Simulation summary

Ge5MoSiW2 in C2 by LDA -> average bond length from Si to its 10 closest atoms 2.668 Å, average bond length from Ge to its 10 closest atoms 2.683 Å